compound; system; functional; remark; result
OH-terminated m-HfO2(-111) (terminal OH: 2.3 nm⁻², bridging OH: 2.3 nm⁻²); "C atom (bonded to 2 H, C and Ga; one of 2 alike) of intact adsorbed GaEt3, coverage 0.76 per nm²"; HSE06 ΔSCF on r2SCAN+rVV10 geometries; not checked against measurements; core-level C 1s binding-energy shift (relative to C bonded to 2 H, C and Ga in gaseous GaEt3) -1.21 eV
bare AlN(10-10); "C atom (in C2H6N; bonded to 3 H and N; one of 2 alike) of the adsorbed product of the step SiMe3(NMe2) → SiMe3* + NMe2*, coverage 1.08 per nm²"; HSE06 ΔSCF on r2SCAN+rVV10 geometries; "not checked against measurements; the product may have lower forms"; C 1s core-electron binding energy (CEBE) relative to that of C with 3 H and one N as bonded neighbours in the free Me3SiNMe2 molecule -1.21 eV
4H-silicon carbide; O atom occupying a C lattice site adjacent to an As atom occupying a Si lattice site, 4H polytype, charge +1, on the C site with 4 Si at 1.88 to 1.90 Å and the Si site with 4 C at 1.88 to 1.89 Å, atom: C with 3 Si at 1.85 to 1.90 Å and 1 As at 1.97 Å, 2.0 Å from the defect; PBEsol ΔSCF on r2SCAN geometries; such values missed their lab check; "C 1s XPS chemical shift vs. the equivalent site in the defect-free crystal 0.58 eV; C 1s core-level binding energy shift relative to the average over C sites in the perfect crystal 0.56 eV"
O(2×1)/Mo(110) with threefold-hollow adsorption at θ_O = 0.5; "C atom (bonded to O and Co, and to 3 Mo of the surface; one of 2 alike) of intact adsorbed CoCp(CO)2, coverage 0.89 per nm²"; RPBE ΔSCF on r2SCAN+rVV10 geometries; not checked against measurements; C 1s core-level shift relative to C bonded to O and Co in gas-phase CoCp(CO)2, after adding the work function of the adsorbate-free surface -2.79 eV
amorphous InGaZnO4 surface at a coverage of 6.9 OH per nm²; "C atom (in C2H6Al; bonded to 3 H and Al; one of 2 alike) of reacted AlMe3 (split into C2H6Al (on O) and CH3 (on Ga)), coverage 0.86 per nm²"; HSE06 ΔSCF on r2SCAN+rVV10 geometries; "not checked against measurements; one small patch, and a learned potential made the glass; the surface is metastable, as it has a lower form; other products may be lower"; ΔBE(C 1s) vs. C bonded to 3 H and Al in AlMe3(g) -1.20 eV
(2×2)-O/Ru(0001) (0.25 ML, hcp hollow); "C atom (bonded to H, 2 C and Co; one of 5 alike) of intact adsorbed CoCp(CO)2, coverage 0.99 per nm²"; r2SCAN ΔSCF on r2SCAN+rVV10 geometries; not checked against measurements; "core-level C 1s binding-energy shift (relative to C bonded to H, 2 C and Co in gaseous CoCp(CO)2, after adding the adsorbate-free surface's work function) -1.12 eV; initial-state part of the C 1s shift (relative to C bonded to H, 2 C and Co in gaseous CoCp(CO)2, after adding the adsorbate-free surface's work function) 1.08 eV; final-state (screening) part of the C 1s shift (relative to C bonded to H, 2 C and Co in gaseous CoCp(CO)2, after adding the adsorbate-free surface's work function) -2.20 eV"
low-cristobalite SiO2 (101) facet terminated by single silanols at 4.9/nm²; "C atom (in a molecule with no bond to the surface; bonded to 3 H and C; one of 2 alike) of intact adsorbed acetone, coverage 0.61 per nm²"; HSE06 ΔSCF on r2SCAN+rVV10 geometries; not checked against measurements; core-level C 1s binding-energy shift (relative to C bonded to 3 H and C in gaseous acetone) 0.04 eV
Ir(111) surface with a 1/4 ML (2×2) oxygen overlayer in fcc hollow sites; C atom (bonded to 3 H and C) of intact adsorbed EtOH, coverage 0.98 per nm²; PBEsol ΔSCF on r2SCAN+rVV10 geometries; not checked against measurements; core-level C 1s binding-energy shift (relative to C bonded to 3 H and C in gaseous EtOH, after adding the adsorbate-free surface's work function) -0.67 eV